Simulation summary

PET-OMat-S (machine-learned potential) gives cubic BaSrZr2O6 [No. 225] (remark: without LO-TO splitting) an ω_max(Γ) of 797 cm^-1.